Computed values

MgCd2S3 (space group P-3m1, #164), (10-10) slab, 13.1 Å thick layer / r²SCAN / ionization potential: 6.46 eV